Calculated properties

At the ωB97X-D3(BJ) level, the gas-phase protolysis Pt(CH3)2CpCl + HCl → Pt(CH3)CpCl2 + CH4 shows a Pt-Cl bond length in the first product (bond formed by the reaction) of 2.31 Å, a Mayer's bond order for the new platinum-chlorine bond in the first-listed product of 0.81, a q$_{Hirshfeld}$(Pt) in product 1 of 0.51 e, a r(H–C) for the bond formed in the second product of 1.10 Å and a Mayer bond index for the H-C bond formed in the second product of 1.00.